Crystal & Space group & Functional & Frohlich mass (hole) [mₑ] & Fröhlich effective mass for electrons [mₑ] \\
\hline
ordered GeTe$_{0.75}$Se$_{0.25}$ & R3m & r2SCAN & 0.091 & 0.36 \\
BS$_{2}$ & P2$_{1}$/c & r2SCAN & 3.5 & 1.1 \\
ZrSiO4 & I41/amd & r2SCAN & 2.9 & 4.1 \\
La$_{3}$Cu$_{3}$Sb$_{4}$ & I$\bar{4}$3d & r2SCAN & 0.92 & 0.25 \\
alpha-CaF$_{2}$ & - & r2SCAN & 2.8 & 0.56 \\
BaYCuS3 & Cmcm & r2SCAN & 0.92 & 0.63 \\
ordered In$_{0.125}$Al$_{0.875}$N & Cm & r2SCAN & 2.8 & 0.30 \\
Cu$_{2}$HgSiS$_{4}$ & I$\bar{4}$2m & r2SCAN & 0.93 & 0.18 \\
ZnO$_{2}$ & Pa$\bar{3}$ & r2SCAN & 1.3 & 1.9 \\
GaNbO4 & P2/c & r2SCAN & 2.9 & 1.3 \\
IrSb2 & P21/c & r2SCAN & 0.32 & 0.93 \\
ordered CdTe$_{0.5}$Se$_{0.5}$ & I$\bar{4}$2d & r2SCAN & 0.49 & 0.092 \\
AgZn2AlTe4 & I-42m & r2SCAN & 0.43 & 0.13 \\
CuAu-ordered GaAs$_{0.5}$P$_{0.5}$ & P$\bar{4}$m2 & r2SCAN & 0.39 & 0.36 \\
Mg$_{3}$MoN$_{4}$ & Pmn2$_{1}$ & r2SCAN & 2.3 & 3.4 \\
BaSb$_{2}$O$_{6}$ & P$\bar{3}$1m & r2SCAN & 3.3 & 0.44 \\
Ga4SbAs3 & P-43m & r2SCAN & 0.32 & 0.041 \\
ordered CdTe$_{0.25}$Se$_{0.75}$ & P$\bar{4}$3m & r2SCAN & 0.63 & 0.092 \\
MgCd3Te4 & Amm2 & r2SCAN & 0.56 & 0.12 \\
Ba4Te2SeS & P2/m & r2SCAN & 0.67 & 0.44 \\
Ba2ZnSbP & P21/m & r2SCAN & 0.33 & 0.61 \\
B3 MgTe & - & r2SCAN & 1.1 & 0.19 \\
AgInP$_{2}$Se$_{6}$ & P$\bar{3}$1c & r2SCAN & 1.7 & 0.22 \\
Ge4Se3S & P-1 & r2SCAN & 1.2 & 0.45 \\